Computed values

* clean Mo(100) surface after uptake of 5.1 Cl atoms/nm², 0.79 nm² slab cell: r2SCAN+rVV10 (remark: a rebuilt layer, which a real surface needn't reach; from a provisional projection; r2SCAN+rVV10's magnetism here may be an artefact) mean ICOHP for Cl-Mo pairs where the added Cl binds to 2 Mo -2.60 eV, average Cl–Mo ICOBI of added Cl atoms coordinated to 2 Mo 0.39